First-principles data

compound & method & distance to the closest Ni atom at the energetically most favorable site [Å] & height h at the preferred adsorption site, above the top atom of the clean surface [Å] & Bader charge in the ground-state adsorption site [e] & unsigned Hirshfeld spin moment of the adatom in its ground-state adsorption site [μB] & relative energy of the hcp site with respect to the fcc site [eV] \\
\hline
single Sn adatom on the Ni(111) surface & RPBE & 2.57 & 2.12 & 0.45 & 0.12 & 0.006 \\